| Crystal | Space group | Case | Theory | Total magnetization of the cell [Bohr magnetons] | Largest single-site spin moment (m_max) [Bohr magnetons] |
|---|---|---|---|---|---|
| Sc4InGa3N8 | P3m1 | neutral Ga vacancy (V_Ga) (site 2 of 3), 48-atom cell | BEEF-vdW | 3 | 0.444 |